According to transition-state theory on ωB97M-V//r²SCAN+rVV10, the reaction O-H* + Ru(cymene)(chd) → O-Ru(cymene)(chd·H)* (Ru(cymene)(chd) = (1,3-cyclohexadiene)(p-cymene)ruthenium) at a full inhibitor layer of acetic acid (bound by AcOH + OH* → C2H3O2* + H2O; 0.7 per nm²) on SiOCH, modeled as methylated amorphous SiO2 with 2.8 Si-CH3 and 1.4 OH per nm² (supercell area 1.45 nm², p_gas = 10 Pa) (remark: not checked against measurements; from a constrained structure, not a true saddle; one patch of a glass that a learned potential made; the slab may have a lower form; with estimated vibrations) has a Arrhenius activation energy of the reaction from the adsorbed state (250 °C) of 2.08 eV, a log10 of the rate constant of the reaction from the adsorbed state in s⁻¹ (250 °C) of -8.2, a log10 of the reverse rate constant in s⁻¹ (250 °C) of -2.0 and a log10 of the forward rate per site in s⁻¹, ignoring the reverse reaction (250 °C) of -15.6.